CuPt2Y (space group P4/mmm), neutral Cu vacancy, 32-atom cell / SG4 / DOS within ~0.4 eV of E_F: 0.198 states/eV per atom
tetragonal V2ZnO4, Bi dopant on a vanadium site, 1 in 8 / optPBE-vdW / DOS within ~0.4 eV of E_F: 0.530 states/eV per atom / spin polarization near the Fermi level: -6.08 % / total spin magnetic moment of the cell: 1.085 Bohr magnetons / largest on-site spin moment: 1.751 Bohr magnetons
Sn2TaS3Te2Se (space group Cm) / r2SCAN+D3(BJ) / DOS within ~0.4 eV of E_F: 0.348 states/eV per atom / energy relative to the composition-weighted average of TaSn2S3Se3 and TaSn2S3Te3 in their Cm forms: -7.465 meV per atom
BaRhF6 (space group R-3m), O substituting for F, 16.7% O / r2SCAN meta-GGA / DOS within ~0.4 eV of E_F: 0.011 states/eV per atom / total spin magnetic moment of the cell: 2 Bohr magnetons / largest on-site spin moment: 0.796 Bohr magnetons
Pt2Sn3 (space group P63/mmc), Ag substituting for Pt, 25% Ag / r2SCAN-L / DOS within ~0.4 eV of E_F: 0.351 states/eV per atom
TaCaGe (space group P4/nmm), neutral Ta vacancy, 24-atom cell / BEEF-vdW / DOS within ~0.4 eV of E_F: 0.698 states/eV per atom
Ga4Au3PdY2 (space group P-4m2) / DFT (PBEsol) / DOS within ~0.4 eV of E_F: 0.479 states/eV per atom
SrPdSb (space group P63/mmc) / DFT (PBEsol) / DOS within ~0.4 eV of E_F: 0.695 states/eV per atom / G_Hill: 25.30 GPa / aggregate Young's modulus Y (VRH): 66.67 GPa / stiffness matrix element C11: 127.5 GPa / stiffness matrix element C12: 81.86 GPa / stiffness matrix element C13: 31.62 GPa
RhYBC (space group P4/nmm), neutral C on the B site, 32-atom cell / HSE06 hybrid DFT / DOS within ~0.4 eV of E_F: 0.291 states/eV per atom
TaMoS2Te2 (space group Pm), neutral H interstitial, 24-atom cell / rVV10 (remark: doubtful: the average over energy may be far from the value at the Fermi level itself, and can even change the other way) / DOS within ~0.4 eV of E_F: 0.520 states/eV per atom
Ta4N5 (space group I4/m), Fe dopant on a Ta site, 1 in 16 / HSE06 hybrid DFT / DOS within ~0.4 eV of E_F: 0.141 states/eV per atom / spin polarization near the Fermi level: -4.80 % / total spin magnetic moment of the cell: 3.464 Bohr magnetons / largest on-site spin moment: 3.423 Bohr magnetons
AgF3 (space group Im-3), neutral interstitial O, 32-atom cell / r2SCAN meta-GGA / DOS within ~0.4 eV of E_F: 0.268 states/eV per atom
SnSi4C3Ge2 (space group P3m1), N dopant on a C site (next to 1 Si), 1 in 9 / DFT (PBEsol) / DOS within ~0.4 eV of E_F: 0.236 states/eV per atom
Ti2NbMo3 (space group C2), Cr substituting for Mo (next to 6 Mo, 4 Nb and 4 Ti), 1 in 12 / r2SCAN+rVV10 / DOS within ~0.4 eV of E_F: 0.896 states/eV per atom
MnScSi (space group Pnma) / HISS / DOS within ~0.4 eV of E_F: 0.377 states/eV per atom / spin polarization near the Fermi level: -55.13 % / largest on-site spin moment: 4.111 Bohr magnetons
CaCo4As2 (space group P42/mnm) / HSE06 hybrid DFT / DOS within ~0.4 eV of E_F: 0.384 states/eV per atom / spin polarization near the Fermi level: -42.64 %
WB (space group C2/c), Br dopant on a B site, 1 in 14 / N12 / DOS within ~0.4 eV of E_F: 0.395 states/eV per atom
Ni3CoY2As4 (space group C222), Sb dopant on an As site (site 3 of 3), 1 in 12 / r2SCAN meta-GGA / DOS within ~0.4 eV of E_F: 0.333 states/eV per atom / spin polarization near the Fermi level: 2.63 % / total spin magnetic moment of the cell: 4.537 Bohr magnetons / largest on-site spin moment: 1.405 Bohr magnetons
ordered MgYRh2Sn1.5Si0.5 (space group Cm) / DFT (PBEsol) / DOS within ~0.4 eV of E_F: 0.486 states/eV per atom / energy relative to the composition-weighted average of MgYRh2Sn2 and MgYRh2Si2 in their P-3m1 forms: 0.681 meV per atom
Au2Ti (space group I4/mmm) / DFT (PBEsol) / DOS within ~0.4 eV of E_F: 0.686 states/eV per atom / spin polarization near the Fermi level: 19.18 % / largest on-site spin moment: 0.240 Bohr magnetons
GaCu4Te5 (space group Cm) / r2SCAN meta-GGA / DOS within ~0.4 eV of E_F: 0.517 states/eV per atom
SnPd4Ba2Sb3 (space group P-4m2) / HSE06 hybrid DFT / DOS within ~0.4 eV of E_F: 0.429 states/eV per atom
PdMnP (space group P-62m), neutral Mn vacancy, 27-atom cell / r2SCAN meta-GGA / DOS within ~0.4 eV of E_F: 0.542 states/eV per atom / spin polarization near the Fermi level: -4.53 % / total spin magnetic moment of the cell: 24.26 Bohr magnetons / largest on-site spin moment: 3.364 Bohr magnetons
ZrSiP2 (space group Pm) / r2SCAN+SOC / DOS within ~0.4 eV of E_F: 0.082 states/eV per atom